DFT results

LiHf₂ZrSe₆(0001) surface (space group P3̄1m, trigonal); r2SCAN; specific surface energy 0.17 J/m^2
Ni₂CuSi(111) surface (space group P4/mmm, tetragonal), nonmagnetic calculation; r2SCAN; workfunction 4.55 eV
Ti4Fe6CoAl (space group P-3m1); r2SCAN; bulk modulus 138 GPa
CsNb₄Si₄Sb₄ (space group Cmmm, orthorhombic); r2SCAN+rVV10; volume 24.8 A^3/atom
SnWO4 (space group P213), (201) surface; r2SCAN; ionization potential 6.59 eV
Bi₂ThO₅ (space group C2/m, monoclinic); r2SCAN+U; formation energy from the elements -2.42 eV atom⁻¹
Sr₂Sc₇Hf₂In₃C₃O₂ (space group P4mm, tetragonal); r2SCAN; formation energy from the elements -1.22 eV atom⁻¹
Sc3N2S (space group P63/mmc); r2SCAN; magnetization M 0.00 μB per atom
Ba₂Nb₇O₈Cl₂ (space group I4/mmm, tetragonal); r2SCAN; average surface energy γ_avg of the Wulff particle 0.37 J/m^2; area fraction of the dominant facet family in the Wulff shape 78 %; degree of flatness of the equilibrium particle shape 7.18; elongation of the Wulff polyhedron 1; sphericity of the Wulff shape 0.52; 5 nm particle formation energy -2.324 eV atom⁻¹
double perovskite strontium aluminum tantalate; HSE06; calculated minimum direct energy gap 5.23 eV; calculated electronic band gap Eg with SOC included 5.13 eV
Be₇C₂N₂ (space group Fd3̄m, cubic); GW (G0W0 from r2SCAN); calculated band-gap energy 2.78 eV
NaNi2CoO6 (space group C2/m), (001) surface, no spin; r2SCAN+U+rVV10; specific surface energy 0.59 J/m^2
Be₆HgH₁₂ (space group R3̄, rhombohedral); r2SCAN+rVV10; electron DOS mass 2.67 m_e; m*_DOS,h 3.96 m_e; closest approach in energy of the next band to the lowest conduction band in the vicinity of the CBM 0.56 eV; electron effective mass in the lightest direction 0.40 m_e; maximum directional electron effective mass 0.81 m_e; energy separation between the CBM and the opposite-spin conduction band edge 0.00 eV
Hf₈CuAu₃ (space group P4/mmm, tetragonal); r2SCAN; formation energy from the elements -0.38 eV atom⁻¹
La₂FeO₄(103) surface (space group I4/mmm, tetragonal); r2SCAN; specific surface energy 0.84 J/m^2
dimagnesium tricarbide (Mg₂C₃) (space group Pnnm, orthorhombic); r2SCAN; interband spacing to the next-higher band at the electron band edge 0.04 eV; closest approach in energy of the top valence band to the next lower band around the VBM 0.00 eV; effective hole mass mh* along the direction of smallest mass 0.55 m_e; largest principal effective mass of holes 15.22 m_e; splitting between the spin-up and spin-down valence band maxima 0.00 eV; energy separation between the highest and second-highest valence bands at the VBM k-point 0.22 eV
ScZrCoNi₂ZnSb₃ (space group P3m1, trigonal); r2SCAN+rVV10; bulk modulus 124 GPa
Ca₂GdTaO₆ double perovskite; r2SCAN, with PBEsol's ε∞; low-frequency dielectric constant 43.7; vs experimental value: Ca(Gd0.5Ta0.5)O3 (alloy, perovskite, P21/c): static permittivity 27 (ceramic, microwave frequency)
VFeBi (space group F4̄3m, cubic); r2SCAN; magnetization M 0.02 μB per atom
InHf4S8 (space group P-3m1); r2SCAN; volume 27.5 A^3/atom
Ba₃Ge₄S (space group Pnma, orthorhombic); HSEsol; calculated band-gap energy 1.01 eV
spinel magnesium gallium oxide (space group Fd3̄m, cubic); r2SCAN; magnetization M 0.00 μB per atom
NaSrSiTe₃(001) surface (space group C2/m, monoclinic); r2SCAN; specific surface energy 0.20 J/m^2
ε-zirconium(II) hydride (space group I4/mmm, tetragonal); r2SCAN; G-modulus 27 GPa; Young's modulus (Y) 75 GPa
PaMnRu₂ (space group R3̄m, rhombohedral); r2SCAN; volume 17.6 A^3/atom
NbPd2Pt (space group Pmn21); r2SCAN; volume 15.4 A^3/atom
zirconium(IV) selenide (ZrSe₂) (space group Fd3̄m, cubic); r2SCAN+rVV10; formation energy from the elements -1.56 eV atom⁻¹
Gd₇LuSi₆O₂₄ (space group R3, rhombohedral); HSE06; formation energy from the elements -3.31 eV atom⁻¹
Pr5Sb2Te2 (space group P4/nmm); r2SCAN+rVV10 (remark: 4f moments left out); magnetization M 0.00 μB per atom
Ta14Te7Se19 (space group R3); r2SCAN+rVV10; density ρ 8.68 g/cm^3; cohesive energy (E_coh) 5.39 eV atom⁻¹; total DOS at the Fermi energy 0.219 per eV per atom
Cu₂CdGeTeSe₃ (space group Cm, monoclinic), interstitial hydrogen atom (Hᵢ); r2SCAN+rVV10, against HSE06's band edges; deepest defect transition level, from the nearer of the VBM and CBM 0.19 eV; donor ionization energy 0.19 eV; energy of the defect's acceptor level (E_VBM = 0) 0.61 eV; formation energy of H_i⁺ at the VBM 1.22 eV
AuBi (space group Cmcm, orthorhombic); r2SCAN; magnetization M 0.00 μB per atom